{"compound": "shorted FeCAP made of (001)-oriented Pca21 ZrO2 and Mo(110) electrodes", "system": "8 cation planes thick, bcc Mo strained to fit the film, abrupt single-domain model, polarization counted from cubic fluorite, with 1/2 N added for each outermost cation at its top interface, polarized away from the top interface", "method": "LDA on r²SCAN+rVV10 geometries", "remark": "not checked against measurements", "shift of the top interface's electron barrier from the stoichiometric interface's [eV]": 0.10}
{"compound": "a shorted capacitor of polar (Pca21) Hf0.5Zr0.5O2 (001) between Mo(110) electrodes", "system": "8 cation planes thick, ordered alloy, bcc Mo strained to fit the film, abrupt single-domain model, polarization counted from cubic fluorite, with Zn in place of all the outermost cations and 1 O removed for each outermost cation at its top interface, polarized away from the top interface", "method": "LDA on r²SCAN+rVV10 geometries", "remark": "not checked against measurements", "shift of the top interface's electron barrier from the stoichiometric interface's [eV]": 0.80}
{"compound": "short-circuited metal-insulator-metal stack (metal: Pt(111), insulator: wurtzite AlN(0001))", "system": "8 cation planes thick, fcc Pt strained to fit the film, single domain, with 1/3 F added for each outermost cation at its top interface, polarized toward the top interface", "method": "TASK on r²SCAN+rVV10 geometries", "remark": "not checked against measurements; an electrode reconstructed; an electrode reconstructed in the reference capacitor", "shift of the top interface's electron barrier from the stoichiometric interface's [eV]": -0.69}
{"compound": "short-circuited metal-insulator-metal stack (metal: Mo(110), insulator: wurtzite Al0.67Sc0.33N(0001))", "system": "8 cation planes thick, ordered alloy with zigzag chains of the rarer cation, bcc Mo strained to fit the film, abrupt single-domain model, with 1/3 H added for each outermost cation at its top interface, polarized away from the top interface", "method": "PBEsol on r²SCAN+rVV10 geometries", "remark": "not checked against measurements", "shift of the top interface's electron barrier from the stoichiometric interface's [eV]": 0.03}